Calculated properties

- YSc5N6 [P-3m1, #164], (0001) plane strained biaxially by +2.4%: PBEsol electronic density of states near the Fermi level (within about 0.4 eV) 0.041 states/eV per atom, elastic strain energy 18.20 meV/atom, average in-plane stress (tensile positive) 10.20 GPa